First-principles data

compound  space group  functional  remark  energy of mixing ΔE_mix (reference states: Sn2Te3 and Sn2S3, both in space group R-3m) [meV/atom]
Sn6TeS8  Cm  PET-OMAD-S (machine-learned potential)  doubtful: it includes the strain energy of another functional's geometry  1.950